Compound & Space group & Case & Functional & Remark & Result & experiment \\
\hline
In2GeSTe2 & P3m1 & neutral tellurium antisite on the sulfur site, 24-atom host supercell & DFT-HSE06 & - & N(E) within ~0.4 eV of E_F 0.281 states/eV per atom & - \\
cinnabar-type HgSe & P3221 & Si substituting for Se, 1 in 12 & DD-r2SCANH+SOC & - & theoretical widest gap in the density of states around E_F 0.514 eV; theoretical energy gap between occupied and unoccupied states 0.452 eV & undoped HgSe (F-43m): band gap = 0.0 eV (zero-gap material) \\
MgCd3SSe3(0 1 0) surface & Cm & 8.5 Å thin film & DFT-HSE06 & - & conduction band minimum below the vacuum level 3.8 eV & - \\
zinc nickel selenide (ZnNi2Se4) & I41/amd & gallium at the zinc position, 1 of 4 replaced & OFR2 & - & N(E) within ~0.4 eV of E_F 0.627 states/eV per atom & - \\
GaPbIO6 & P312 & - & DFT-HSE06 & - & average volume per atom 14 Å³/atom & - \\
GeSi3C3Sn & Pm & bismuth at the tin position, 1 of 4 replaced & PET-OMat-S (machine-learned potential) & - & substitution energy E_sub 1.5 eV & - \\
Ga3Al2P3Sb2 & R3m & - & r2SCAN+D3(BJ)+SOC & - & N(E) within ~0.4 eV of E_F 0.026 states/eV per atom & - \\
intermetallic Sc2PdAu & P4/mmm & - & DFT-PBEsol & - & N(E) within ~0.4 eV of E_F 0.786 states/eV per atom & - \\
chromium gallium germanide (Cr6GaGe) & Pm-3 & tin at the gallium position, 1 of 4 replaced & DFT-r2SCAN & - & length of lattice vector a 4.577 angstrom; mean distance between the dopant and its 12 nearest neighbours 2.636 angstrom; change in average atomic volume 1.834 % & - \\
Pb3SnS2Se2 & P4/mmm & (110) surface, 8.9 Å film & DFT-r2SCAN & - & conduction band minimum below the vacuum level 3.5 eV & - \\
ruthenium boride (RuB2) & - & slab model of the (110) surface, with a thickness of about 7 Å & rMGGAC & - & work function 5.2 eV & - \\
lanthanum zirconium silicide (LaZr7Si4) & Immm & closely spaced dopants & rev-vdW-DF2 & - & N(E) within ~0.4 eV of E_F 0.773 states/eV per atom & - \\
intermetallic Ni2CuAl5 & R3m & - & DFT-PBEsol & - & N(E) within ~0.2 eV of E_F 0.418 states/eV per atom; Voigt–Reuss–Hill shear modulus 53.84 GPa; E_VRH 139.9 GPa; C11 165.8 GPa; C12 83.41 GPa; C13 80.39 GPa & - \\
In8N3As5 & Pmm2 & neutral indium vacancy (site 2 of 5), 32-atom host supercell & DFT-r2SCAN & doubtful: the result may have an error that comes from the set-up or the analysis & mean radial shift ⟨Δr⟩ of the defect's first neighbours (negative if inward) 0.441 angstrom & - \\
intermetallic PtNi4CuAl4(0 1 0) surface & Amm2 & 3.8 Å thin film & DFT-r2SCAN & - & surface energy 2.0 J/m^2 & - \\
yttrium scandium selenide (YScSe2) & P4/mmm & tellurium at the selenium position (next to 2 Sc and 4 Y), 1 of 16 replaced & DFT-r2SCAN & - & substitution energy E_sub 1.3 eV & - \\
intermetallic LaAl4 & I4/mmm & neutral aluminum vacancy (5-fold site), 25-atom cell, La-rich growth conditions & DFT-r2SCAN & - & formation energy E_f -0.1 eV & - \\
Cu6InGa & P-6m2 & neutral Cu vacancy (site 2 of 2), 24-atom cell, from the pure elements & DFT-r2SCAN & - & formation energy E_f 0.6 eV & - \\
intermetallic CaY3 & - & slab model of the (0001) surface, ~11 Å thick ({0001} of the parent hexagonal lattice) & DFT-HSE06 & - & theoretical band gap E_g 0.0 eV & - \\
Rb2SnZn2Te4 & C2/m & (010) surface, 4.4 Å film & DFT-PBEsol & - & VBM depth below vacuum 4.3 eV & - \\
Pb6CdSnS8 & P2/m & neutral S vacancy (next to 5 Pb and 1 Sn), 32-atom cell, from the pure elements & DFT-PBEsol & - & formation energy E_f 2.1 eV & - \\
intermetallic Mg3La3AuIn2 & P31m & mercury at the indium position, 1 of 12 replaced & DFT-PBEsol & - & N(E) within ~0.4 eV of E_F 0.852 states/eV per atom & - \\
MgTi3C & Pm-3m & In substituting for Mg, 1 in 8 & DFT-HSE06 & - & N(E) within ~0.4 eV of E_F 0.425 states/eV per atom & - \\
Cs2Rb2OBr2 & I4/mmm & - & vdW-DF-C09 & doubtful: it includes the strain energy of another functional's geometry & formation energy -1.8 eV/atom & - \\